With r2SCAN+rVV10, we obtain for Nb1 S1 Se3 Tl3 (R3m, rhombohedral) a formation energy of -0.7 eV atom⁻¹.